Simulation summary

* monoclinic HfO2 [P21/c], N on O's site next to interstitial Cu: HSE06 metastable (4+/3+) defect level above the top of the valence band 1.24 eV, metastable (4+/3+) defect level below the bottom of the conduction band 4.45 eV, metastable (3+/2+) defect level above the top of the valence band 1.01 eV, metastable (3+/2+) defect level below the bottom of the conduction band 4.68 eV, metastable acceptor ionization energy (0/1-) 5.49 eV, metastable (0/1-) defect level below the bottom of the conduction band 0.19 eV